Calculated properties

Crystal, Space group, Case, Method, Remark, Computed E_g [eV]
tetragonal IrFe3, "P4/mmm, #123", -, HSE, -, 0.0
monoclinic Pd2TeSe3, "Pc, #7", -, HSE, -, 0.0
trigonal ZnHg3S2Te2, "P3m1, #156", "(0001) biaxial strain, ε = +2.4%", GGA-PBEsol, -, 0.0
Bi3MnFeSb3O14, R-3m, -, MS-PBEl, not the ground state, 0.0